Calculated properties

one Zr atom on suspended single-layer 1H-WS$_{2}$ with a vacancy cluster of one W plus its six nearest-neighbour S atoms (where it lands, in a periodic sheet of 74 atoms) was studied in r2SCAN+rVV10, where its highest filled level relative to the vacuum (on the atom's side) equals -5.56 eV and its lowest empty level relative to the vacuum (on the atom's side) equals -5.26 eV.

Within r2SCAN+rVV10, one potassium atom on free-standing monolayer 1H-MoSe$_{2}$ with a vacancy of one molybdenum and three of its selenium neighbours (cut from the upper face) (where it lands from above, in a periodic sheet of 77 atoms) is found to have a highest filled level relative to the vacuum (on the atom's side) of -4.55 eV and a lowest empty level relative to the vacuum (on the atom's side) of -4.03 eV.

one K atom on free-standing monolayer 1H-MoS$_{2}$ with O substituting both S atoms of one column (where it lands, in a periodic sheet of 81 atoms) was studied in HSE06+rVV10 on r2SCAN+rVV10 geometries (remark: the spin state depends on the k-mesh), where its highest filled level relative to the vacuum (on the atom's side) equals -3.78 eV and its lowest empty level relative to the vacuum (on the atom's side) equals -3.48 eV.

single Mo atom on freestanding 1H-MoTe$_{2}$ monolayer with one Te vacancy in the top Te layer (where it lands from above, in a periodic sheet of 62 atoms) was studied in HSE06+rVV10 on r2SCAN+rVV10 geometries, where its highest filled level relative to the vacuum (on the atom's side) equals -5.08 eV and its lowest empty level relative to the vacuum (on the atom's side) equals -4.13 eV.

Within HSE06+rVV10 on r2SCAN+rVV10 geometries, lone vanadium atom on a free-standing one-layer 1T-PtS$_{2}$ membrane with two S vacancies, one in each face and as near each other as possible (where it lands, in a periodic sheet of 46 atoms) is found to have a highest filled level relative to the vacuum (on the atom's side) of -6.20 eV and a lowest empty level relative to the vacuum (on the atom's side) of -4.73 eV.

Within r2SCAN+rVV10, single Pt atom on suspended pristine single-layer 1H-WSe$_{2}$, 4% biaxial tension applied (where it lands, in a periodic sheet of 81 atoms) is found to have a highest filled level relative to the vacuum (on the atom's side) of -5.24 eV and a lowest empty level relative to the vacuum (on the atom's side) of -4.21 eV.

Within r2SCAN+rVV10, Cd (single atom) / free-standing pristine 1L GaSe (where it lands, in a periodic sheet of 64 atoms) is found to have a highest filled level relative to the vacuum (on the atom's side) of -5.52 eV and a lowest empty level relative to the vacuum (on the atom's side) of -3.50 eV.

Within r2SCAN+rVV10, one Re atom on free-standing monolayer 1H-MoS$_{2}$ with O substituting both S atoms of one column (where it lands, in a periodic sheet of 81 atoms) is found to have a highest filled level relative to the vacuum (on the atom's side) of -5.15 eV and a lowest empty level relative to the vacuum (on the atom's side) of -4.51 eV.